First-principles data

Li1 Lu1 Pd1 Si1 (F-43m) by DFT (PBEsol) => birefringence (extraordinary less ordinary index) 0.000